Computed values

α-quartz SiO2 (P3221), Hf on Si's site next to interstitial H, net spin 0 μB at charge +1 and 1 μB at charge 0 by HSE06 hybrid DFT (remark: one charge is never the lowest (negative U); such values missed their lab check) -> luminescence band width at 0 K for capture of a hole by the defect with charge 0 0.69 eV